First-principles data

According to r2SCAN+rVV10, a Si atom (bonded to H and 3 C) of intact adsorbed SiHMe3 on dried non-crystalline SiO2 with strained, surface-exposed Si and free OH at an areal density of 1.4 nm⁻² (coverage = 0.69/nm2) (remark: one small patch, and a learned potential made the glass; the surface is metastable, as it has a lower form; at best metastable, as a reacted form is lower) has a Si-H bond distance of 1.56 Å, a smallest bond length d(Si–C) of 1.85 Å, a longest Si–C bond length of 1.86 Å and a height relative to the topmost heavy atom of the surface before adsorption of 1.1 Å.

At the r2SCAN+rVV10 level, a Si atom (bonded to H and 3 N) of intact adsorbed SiH(NMe2)3 on a-Al2O3 with OH coverage of 7.2 nm⁻² (coverage = 0.90/nm2) (remark: one small patch, and a learned potential made the glass; the surface is metastable, as it has a lower form) shows a Si-H bond distance of 1.46 Å, a smallest bond length d(Si–N) of 1.72 Å, a longest Si–N bond length of 1.82 Å and a height relative to the topmost heavy atom of the surface before adsorption of 0.6 Å.

At the r2SCAN+rVV10 level, a surface Si atom (bonded to H, 3 Co and 2 Si; level with the adsorbate-free surface's top heavy atom) beside reacted H2 (split into 2 × H (on Co and Si)) on pristine CoSi2(111) terminated by a complete Si–Co–Si triple layer (coverage = 0.91/nm2) (remark: other products may be lower) shows a Si-H bond distance of 1.68 Å, a smallest bond length d(Si–Co) of 2.21 Å, a longest Si–Co bond length of 2.31 Å, a length of the shortest silicon–silicon bond of 2.58 Å and a Si-Si bond length (max) of 2.62 Å.

At the r2SCAN+rVV10 level, a Si atom (in SiH; bonded to H, and to 4 Mo of the surface) of reacted SiH4 (split into SiH (on Mo) and 3 × H (on Mo)) on bare Mo(110) (coverage 0.89 per nm²) (remark: other products may be lower) shows a Si-H bond distance of 1.49 Å, a shortest adsorbate–surface Si–Mo distance of 2.41 Å, a longest adsorbate–surface Si–Mo bond of 2.96 Å and a height relative to the topmost heavy atom of the surface before adsorption of 1.8 Å.

According to r2SCAN+rVV10, a Si atom (bonded to 2 H and 2 N) of gaseous bis(diethylamino)silane (SiH2(NEt2)2) (isolated molecule) has a Si-H bond distance of 1.49 Å and a Si-N bond distance of 1.71 Å.

At the r2SCAN+rVV10 level, a Si atom (bonded to H and 3 N, and to O of the surface) of intact adsorbed SiH(NMe2)3 on a-InGaZnO4 with OH coverage of 6.9 nm⁻² (coverage = 0.86/nm2) (remark: one small patch, and a learned potential made the glass; the surface is metastable, as it has a lower form; at best metastable, as a reacted form is lower) shows a Si-H bond distance of 1.49 Å, a smallest bond length d(Si–N) of 1.77 Å, a longest Si–N bond length of 1.89 Å, an adsorbate–surface Si–O bond length of 1.92 Å and a height relative to the topmost heavy atom of the surface before adsorption of 0.5 Å.

At the r2SCAN+rVV10 level, a surface Si atom (bonded to H, 4 Ni and Si; 0.1 Å above the adsorbate-free surface's top heavy atom; one of 2 alike) beside reacted Si2H6 (split into H4Si2 (on Ni) and 2 × H (on Si)) on clean NiSi(010) (Pnma setting, b the shortest axis) (coverage = 0.89/nm2) (remark: the thin slab distorts; the surface is metastable, as it has a lower form; other products may be lower) shows a Si-H bond distance of 1.49 Å, a smallest bond length d(Si–Ni) of 2.28 Å, a longest Si–Ni bond length of 2.44 Å and a bond length d(Si-Si) of 2.55 Å.

At the r2SCAN+rVV10 level, a surface Si atom (bonded to H and 3 Si; 1.0 Å below the adsorbate-free surface's top heavy atom) beside reacted H2O2 (split into 2 × OH (on Si)) on Si(111), with one H on each top Si atom (coverage 0.87 per nm²) (remark: other products may be lower) shows a Si-H bond distance of 1.50 Å, a length of the shortest silicon–silicon bond of 2.30 Å and a Si-Si bond length (max) of 2.33 Å.

At the r2SCAN+rVV10 level, a Si atom (bonded to 2 H, and to O and Ir of the surface) of intact adsorbed SiH2 on Ir(111) with a quarter monolayer of O adsorbed at fcc hollows in a (2×2) pattern (coverage = 0.98/nm2) (remark: at best metastable, as a reacted form is lower; a bond of the surface opens) shows a Si-H bond distance of 1.49 Å, an adsorbate–surface Si–O bond length of 1.70 Å, an adsorbate–surface Si–Ir bond length of 2.35 Å and a height relative to the topmost heavy atom of the surface before adsorption of 1.0 Å.

At the r2SCAN+rVV10 level, a Si atom (in SiH; bonded to H, and to 2 Ru of the surface) of reacted SiH2I2 (split into SiH (on Ru), H (on Ru), I (on Ru) and I (on Al and Ru)) on clean RuAl(110) (coverage = 1.00/nm2) (remark: other products may be lower) shows a Si-H bond distance of 1.49 Å, a shortest adsorbate–surface Si–Ru distance of 2.23 Å, a longest adsorbate–surface Si–Ru bond of 2.29 Å and a height relative to the topmost heavy atom of the surface before adsorption of 1.8 Å.

At the r2SCAN+rVV10 level, a Si atom (bonded to H and 3 C) of intact adsorbed SiHMe3 on hydroxylated (-111) face of monoclinic-phase HfO2 bearing 2.3 terminal and 2.3 bridging OH groups per square nanometer (coverage = 0.76/nm2) shows a Si-H bond distance of 1.52 Å, a smallest bond length d(Si–C) of 1.86 Å, a longest Si–C bond length of 1.87 Å and a height relative to the topmost heavy atom of the surface before adsorption of 1.7 Å.

According to r2SCAN+rVV10, a Si atom (in SiH; bonded to H, and to 3 Ru of the surface; one of 2 alike) of reacted Si2H6 (split into H2Si2 (on Ru) and 4 × H (on Ru)) on bare Ru(0001) surface (coverage = 0.99/nm2) (remark: other products may be lower) has a Si-H bond distance of 1.49 Å, a shortest adsorbate–surface Si–Ru distance of 2.33 Å, a longest adsorbate–surface Si–Ru bond of 2.36 Å and a height relative to the topmost heavy atom of the surface before adsorption of 1.8 Å.

According to RPBE at r2SCAN's lattice, Si on Ga's site next to interstitial H in beta-Ga2O3 (C2/m) (charge 0, at a 4-fold site of Ga, C1 symmetry) has a bond length r(Si–H) in the defect centre of 1.553 Å.

At the r2SCAN+rVV10 level, a Si atom (in H5NSi3; bonded to H and N, and to 3 Co of the surface) of reacted trisilylamine (split into H8NSi3 (on Co) and H (on Co)) on bare Co(0001) (coverage 1.19 per nm²) (remark: other products may be lower) shows a Si-H bond distance of 1.48 Å, a Si-N bond distance of 1.79 Å, a shortest adsorbate–surface Si–Co distance of 2.27 Å, a longest adsorbate–surface Si–Co bond of 2.66 Å and a height relative to the topmost heavy atom of the surface before adsorption of 2.0 Å.

At the r2SCAN+rVV10 level, a surface Si atom (bonded to H, 2 Si and 4 Ti; level with the adsorbate-free surface's top heavy atom) beside reacted GeH4 (split into GeH3 (on Si and Ti) and H (on Si and Ti)) on bare C54-TiSi2(001) (coverage 0.64 per nm²) (remark: the thin slab distorts; the surface is metastable, as it has a lower form; other products may be lower) shows a Si-H bond distance of 1.66 Å, a length of the shortest silicon–silicon bond of 2.52 Å, a Si-Si bond length (max) of 2.59 Å, a smallest bond length d(Si–Ti) of 2.61 Å and a longest Si–Ti bond length of 2.97 Å.

According to r2SCAN+rVV10, a Si atom (bonded to 2 H and 2 N, and to 2 Ni of the surface) of intact adsorbed SiH2(NMe2)2 on clean NiAl(110) (coverage = 1.08/nm2) has a Si-H bond distance of 1.71 Å, a smallest bond length d(Si–N) of 1.72 Å, a longest Si–N bond length of 1.82 Å, an adsorbate–surface Si–Ni bond length of 2.27 Å and a height relative to the topmost heavy atom of the surface before adsorption of 1.8 Å.

At the r2SCAN+rVV10 level, a surface Si atom (bonded to H, Si and Ge, and to O of the adsorbate; level with the adsorbate-free surface's top heavy atom) beside reacted AlMe2(OiPr) (inserted into a surface Ge-Si bond) on hydrogen-passivated Si0.5Ge0.5(100)-2×1 surface (one H on each dimer atom) (coverage = 0.82/nm2) (remark: one random arrangement of the alloy; other products may be lower) shows a Si-H bond distance of 1.49 Å, a bond length d(Si-Si) of 2.35 Å, a Si-Ge bond distance of 2.38 Å and an interatomic distance of the Si-O bond (substrate to adsorbate) of 1.72 Å.

According to r2SCAN+rVV10, a Si atom (in SiH; bonded to H, and to 3 W of the surface) of reacted SiH4 (split into SiH3 (on W) and H (on W)) on bare W(110) surface (coverage = 0.88/nm2) (remark: other products may be lower) has a Si-H bond distance of 1.48 Å, a shortest adsorbate–surface Si–W distance of 2.47 Å, a longest adsorbate–surface Si–W bond of 2.68 Å and a height relative to the topmost heavy atom of the surface before adsorption of 1.9 Å.

According to r2SCAN+rVV10, a Si atom (in H8NSi3; bonded to 2 H and N, and to Ge of the surface) of reacted trisilylamine (split into H8NSi3 (on Ge) and H (on Ge)) on unpassivated germanium (100) in the p(2×2) tilted-dimer structure (coverage = 0.78/nm2) (remark: other products may be lower) has a Si-H bond distance of 1.49 Å, a Si-N bond distance of 1.76 Å, an adsorbate–surface Si–Ge bond length of 2.39 Å and a height relative to the topmost heavy atom of the surface before adsorption of 1.7 Å.

At the r2SCAN+rVV10 level, a Si atom (in Cl2HSi; bonded to H and 2 Cl, and to Ta of the surface) of reacted SiHCl3 (split into Cl2HSi (on Ta) and Cl (on Ta)) on structurally distorted (100)-oriented cubic TaN with a bare surface (coverage = 0.65/nm2) (remark: the thin slab distorts; the surface is metastable, as it has a lower form; other products may be lower) shows a Si-H bond distance of 1.49 Å, a smallest bond length d(Si–Cl) of 2.20 Å, a longest Si–Cl bond length of 2.22 Å, an adsorbate–surface Si–Ta bond length of 2.60 Å and a height relative to the topmost heavy atom of the surface before adsorption of 1.9 Å.